HfPt2, (101) film, about 13 Å thick ({301} on the underlying tetragonal axes), with Cu for the outermost Pt
functional: optB88-vdW
density of states within about 0.2 eV of the Fermi energy: 0.459 states/eV per atom

GaNiMgSr(11-20) surface (R3m), slab thickness = 4.2 Å
functional: HSE06
remark: doubtful
density of states within about 0.2 eV of the Fermi energy: 0.684 states/eV per atom